First-principles data

With DFT-HSE06, we obtain for neutral V(Si) in Hf4N2Si [#63] (42-atom supercell, elemental reference states) (remark: doubtful: it includes the strain energy of another functional's geometry) an E_form of 2.07 eV.
With DFT-HSE06, we obtain for MgLa2VO6 [R-3] a calculated gap between the highest occupied and lowest unoccupied levels of 2.795 eV and a max. atomic spin moment m_s of 0.942 μ_B.
Calculations on a Ga2MgNi2Y(11-20) slab [#164] (thickness t = 8.3 Å) with DFT-r2SCAN yield an E_vac − E_F of 4.19 eV.
Calculations on an Al4As4CdSe(11-20) slab [#160] (thickness t = 4.0 Å) with MACE-MPA-0 (machine-learned potential) yield a surface energy of 0.50 J m-2.
Calculations on Mg2O4Zr [#12] with optB86b-vdW yield an orientationally averaged effective hole mass (harmonic average) of 0.983 m₀.
With HISS, we obtain for an Ag2Al2Cu(11-20) slab [#160] (thickness t = 4.3 Å) (remark: doubtful) an electronic density of states near the Fermi level (within about 0.2 eV) of 0.402 states/eV per atom.
Calculations on B(C) in CN2O2Yb2 [#164] (substituted fraction x = 1/4) with mBEEF yield an electronic density of states near the Fermi level (within about 0.4 eV) of 0.290 states/eV per atom.
With DFT (LDA), we obtain for NiPdPt2Sn2 [#6] an electronic density of states near the Fermi level (within about 0.4 eV) of 0.419 states/eV per atom.